DFT results

When the reaction MoI4* + SiH3* → MoI3* + SiH3I* on Si-terminated hexagonal MoSi2(10-11) is calculated with r2SCAN+rVV10//rev-vdW-DF2 (remark: the same calculation in rev-vdW-DF2 missed its lab check; the surface itself rearranges; close to its periodic image, so may depend on the cell's size; only an estimate, as no saddle converged; further bonds break past the saddle), the activation energy relative to the separately adsorbed reactants is 1.54 eV. We ran r2SCAN ΔSCF on r2SCAN+rVV10 geometries on a C atom (bonded to H, C and N; one of 2 alike) of intact adsorbed 1,3-dimethylimidazol-2-ylidene on amorphous SiO2 with a surface Si-CH3 density of 4.1 nm⁻² (surface concentration Γ = 0.69 nm⁻²) (remark: not checked against measurements; one small patch, and a learned potential made the glass) and found that its core-level C 1s binding-energy shift (relative to C bonded to H, C and N in gaseous IMe) is 0.51 eV, its initial-state part of the C 1s shift (relative to C bonded to H, C and N in gaseous IMe) is 1.34 eV and its final-state (screening) part of the C 1s shift (relative to C bonded to H, C and N in gaseous IMe) is -0.83 eV. We ran r2SCAN+rVV10 on a free-standing (001) slab of polar orthorhombic (Pca21) ZrO2 with 4 cation layers (polar axis: c, substitution: O → 2 F, substitutions per face per cell: 2, cell area: 27 Å², face labels: by as-cut polarization) (remark: not checked against measurements; the film left that phase as it relaxed, and what it became depends on the search; rough, as the bare film leaves this phase) and found that its ΔE_rxn per O exchanged for 2 F (clean-slab reference, HF consumed, H2O formed, negative if favored) is -2.627 eV. We ran r2SCAN+rVV10 on interstitial W in alpha-SnO [P4/nmm] (remark: the spin is unsure; a lower state may be missing) and found that its number of unpaired electrons per defect of charge +1 is 1, its number of unpaired electrons per defect of charge 0 is 0.0 and its on-site magnetic moment of W in the +1 charge state, integrated over the PAW sphere is 0.70 μB. We ran optB88-vdW//rev-vdW-DF2 on *SiFCH3 → *CH3 + *SiF on the Si-terminated (110) facet of Mo3Si (remark: the same calculation in rev-vdW-DF2 missed its lab check) and found that its E_TS − E_IS, with the adsorbed reactant as initial state is 1.11 eV. When an O atom (bonded to 2 In, 1 Ga and 1 Zn; to 1 In, 1 Ga and 1 Zn without the defect; 3.39 Å from the defect) at interstitial H (charge -1; as a hydroxyl; nearest metals Zn at 2.4 Å, Zn at 2.4 Å, Ga at 2.6 Å, In at 2.9 Å and In at 3.5 Å) in underdense amorphous InGaZnO4 of density 5.24 g/cm³ is calculated with LAK on r2SCAN geometries (remark: such values missed their lab check; a learned potential made the glass; it may ionize in a larger cell; metals trap two of the electrons, and in HSE06 such forms are almost never as stable as charge +1; the sign means little, as η is near 1), the oxygen-17 quadrupolar coupling C_Q is -2.28 MHz. When the (201)[010] symmetric tilt grain boundary in C11b WSi2 is calculated with DFT-r2SCAN (remark: not checked against measurements; a lower structure may exist), the interfacial energy of the grain boundary is 2.147 J/m2 and the area-normalised excess volume is 0.34 Å. When a surface Co atom (bonded to 7 Si, and to C of the adsorbate; 1.2 Å below the adsorbate-free surface's top heavy atom) beside intact adsorbed W(CO)6 on (111)-oriented CoSi2 with a bare surface ending in the atomic planes Si, Co, Si (surface concentration Γ = 0.91 nm⁻²) is calculated with PBEsol ΔSCF on r2SCAN+rVV10 geometries (remark: its lab check passed, but had no case like this; partly dissociated, with a bond stretched by over 18%; its calibration, in a metal, may not carry over; at best metastable, as a reacted form is lower), the Co 2p3/2 binding energy (referenced to the Fermi level, calibrated to one measured line) is 778.62 eV. When Mo(CH3C(CH2)(CH3)N) adsorbed on Mo(110) is calculated with rev-vdW-DF2, the Mo–N bond distance in the adsorbate is 2.13 Å and the C–N bond distance in the adsorbate is 1.50 Å. We ran r2SCAN+rVV10+SOC on a pair of adjacent Se vacancies in the same plane of a freestanding puckered SnSe monolayer (remark: such values missed their lab check) and found that its donor level (+1/0) above E_v is 0.33 eV, its donor ionization energy (+1/0) is 0.97 eV and its (+1/0) charge transition level relative to the vacuum level is -4.31 eV. When the reaction Ru(chd)(CO)3 → C9H7O3Ru* + H* (by C-H scission; Ru(chd)(CO)3 = tricarbonyl(1,3-cyclohexadiene)ruthenium) at a full inhibitor layer of 3-hexyne (bound by hexyne → C6H9* + ½ H2; 3.2 per nm²), less one molecule per cell, on bare Ru(0001) slab (A = 1.57 nm², P = 10 Pa) is calculated with transition-state theory on rev-vdW-DF2//r2SCAN+rVV10 (remark: not checked against measurements; with estimated vibrations), the log k (base 10, k in s⁻¹) for the surface reaction from the adsorbed state at 250 °C is -1.8. We ran rev-vdW-DF2 on pseudomorphic Ti/W(110) (remark: the same calculation in r2SCAN+rVV10 missed its lab check on wetting) and found that its energy cost per film atom of growing monolayer 1 from strain-free bulk metal (negative when wetting is favoured) is -0.69 eV, its energy change per atom on transferring metal from its unstrained bulk to monolayer 2 is 0.06 eV, its energy change per atom on transferring metal from its unstrained bulk to monolayer 3 is 0.07 eV, its first-monolayer wetting energy per unit area relative to the bulk metal (negative = wetting) is -1.55 J/m2, its average energy per atom to desorb the whole first monolayer as free atoms is 6.07 eV and its energy per atom to bury the first monolayer beneath the top substrate layer is 0.39 eV.